Calculated properties

crystal  symmetry  case  theory  remark  result
alpha-quartz SiO2  P3221  osmium-on-silicon substitution, total magnetic moment 1 μB for q = +1 and 0 μB for q = 0  HISS  the spin is unsure  total mass-weighted distortion ΔQ (+1/0) 3.48 amu^½ Å; largest atom displacement on changing charge state, +1/0 0.27 angstrom
Co2/Cu(111)  -  best structure from the search, no reaction with the substrate  r²SCAN+rVV10  this method missed its lab check  binding energy per atom relative to isolated adatoms (positive = bound) 0.19 eV; energy cost of splitting off one atom as an isolated adatom 0.38 eV; Eb/n relative to isolated gas-phase atoms (positive = bound) 3.33 eV
gaseous SiF3(NMe2)⁺  -  doublet, cation of: (dimethylamino)trifluorosilane  ωB97X-D3(BJ)  -  zero-point vibrational energy 2.477 eV
free-standing Al2O3(100) (θ parent phase, C2/m, thickness of 6 cation layers)  -  11.8 × 2.9 × 5.6 Å cell setting, 2×1 lateral supercell, uptake of 2 HF per 33 Å² of each surface  r²SCAN+rVV10  not checked against measurements  avg. bond length (cation layer no. 1 from the surface, top/bottom avg.) 1.815 angstrom; avg. bond length (cation layer no. 2 from the surface, top/bottom avg.) 1.851 angstrom; avg. bond length (cation layer no. 3 from the surface, top/bottom avg.) 1.850 angstrom
α-PbO2-type TiO2 supercell of 8 formula units with 1 Ti replaced by Ca and another 2 by Ta  -  most stable arrangement identified, C2 cell fully relaxed at 0 GPa  HSE06 on r²SCAN+rVV10 geometries  not checked against measurements; functionals give different forms of the α-PbO2-type cell; the α-PbO2-type cell's phonons weren't tested  calculated band gap 4.42 eV
silicon oxycarbide (amorphous, 9 at% C, 0 at% H, model formula Si42C10O64)  -  one H2O molecule, in the limiting constriction of one cell, whose centre lies 2.4 Å from the nearest atom of the undistorted network, shortest contact 1.98 Å for H···O  transition-state theory on r²SCAN+rVV10  not checked against measurements; the glass is a bond-switching model; may hold only below about 10^1 Pa; for the intact gas, which may also react with the glass; the gas only turns or shifts at the saddle; the top is approximate, as no saddle converged; uncertain by an order of magnitude or more; a real film may be far more permeable  decimal logarithm of the permeability P (mol m⁻¹ s⁻¹ Pa⁻¹) of that simulation cell in the dilute-gas limit at 25 °C -14.2
one Ne atom on free-standing graphene with a six-atom hole (one ring)  -  physisorbed configuration  RPBE-D3(0) on r²SCAN+rVV10 geometries  -  size of the largest atomic moment that opposes the main one (in its PAW sphere) 0.52 μB; size of the largest atomic moment (in its PAW sphere) 0.52 μB
monoclinic HfO2  P21/c  Ta on Hf's site next to interstitial H, charge 0, C1 symmetry, local vibrational mode: the 3rd highest of 3  DFT (r2SCAN)  -  mode kinetic energy fraction on the defect H 0.90; fractional contribution to the mode kinetic energy from an O atom in the neighbourhood of the defect 0.06
polar orthorhombic (Pca21) ZrO2 with Pb on 3.12% of the cation sites and compensating vacancies on 1.56% of the O sites  -  stress-free, one quasi-random Zr31PbO63 cell, uniform polarization reversal with oxygen crossing the cation planes, through Pbcm  DFT (LDA)  not checked against measurements  energy barrier to polarisation reversal, ΔEb 124.6 meV per formula unit; energy difference between the reversed and initial states at fixed dopant positions 0.0 meV per formula unit; spontaneous polarisation along c, taken as half the switched charge 64.5 μC cm⁻²
single Ni atom on freestanding pristine monolayer GaS  -  adsorbed state, 64-atom supercell of the sheet  HSE06+rVV10 on r²SCAN+rVV10 geometries  -  E_HOMO vs. vacuum level on the side with the atom -6.51 eV; LUMO energy relative to the vacuum level on the atom's side -3.67 eV
zinc-blende AlAs  F-43m  Mo on Al's site, charge +1, 2 unpaired electrons, no free-carrier scattering, 1e20 defects/cm³  r²SCAN + T-matrix and Boltzmann transport  this method missed its lab check on dopants that give free carriers; the defect's scattering is probably a little low; leaves out scattering by the defect's spin or reorientation  relative reduction in κph (300 K) 59 %; increase in thermal resistivity at 300 K 15 m K/kW
freestanding (001)-oriented monoclinic Hf0.5Zr0.5O2 (P21/c) thin film with a thickness of 6 cation layers  -  hafnium and zirconium occupying alternate planes, 2 HCl added to each face of the 27 Å² cell  r²SCAN+rVV10  not checked against measurements  γ_surf (mean of both faces, relative to the crystal and free HCl at 0 K) -0.12 J/m2; energy above the monoclinic bulk (space group P21/c), with HCl referenced to the free molecule at 0 K -31.3 meV per cation; energy of the uncleaved crystal above the bulk monoclinic phase (space group P21/c) 0.4 meV per cation; average adsorption energy E_ads per HCl molecule, referenced to the clean slab (negative if favourable) -1.693 eV